Computed values

Mg2NiO3 (space group C2/m) | r²SCAN+U | magnetization M: 0.00 μB/atom
Mg(BF4)3 (space group P63/m) | r²SCAN+rVV10 | theoretical VBM–CBM gap: 0.00 eV